Computed values

At the DD-PBE0 on HSE06 geometries level, the W-O pair (W_Hf–O_i) in m-hafnium dioxide (charge +1, spin 1/2, about C1 symmetry, nucleus: W with 7 O at 1.87 to 2.29 Å, part of the defect, 3.72 Å from the atom with the most spin) (remark: transition-metal guests' couplings missed their lab check; this charge is never the stable one; the isotropic part lacks core polarization) shows a dipolar hyperfine constant T(¹⁸³W) (A∥ = A_iso + 2T) of -0.11 MHz.